formula; symmetry; system; functional; remark; on-site magnetic moment of Y in the +2 charge state, integrated over the PAW sphere [μ_B]
tetragonal hafnium orthosilicate; No. 141; point defect Y_Si; r2SCAN meta-GGA; this charge state isn't settled; -0.01
α-tellurium dioxide; No. 92; point defect Y_Te; r2SCAN meta-GGA; this charge state isn't settled; -0.01